Simulation summary

We ran r2SCAN on the 197Au Mössbauer parameters of AuYSr (space group P4/nmm, no. 129) and found that its Au quadrupole splitting is -1.23 mm/s, its V_zz(Au) is -11.6 ×10²¹ V/m² and its Au quadrupolar asymmetry parameter η_Q is 0.00.
We ran r2SCAN with hybrid band edges on a film of a-Dy₀.₈Hf₀.₂O₁.₆ on ML WSe₂ (remark: a learned potential made the glass; this method failed its lab check; 4f levels left out) and found that its electron barrier height is 2.931 eV and its hole barrier height is 1.126 eV.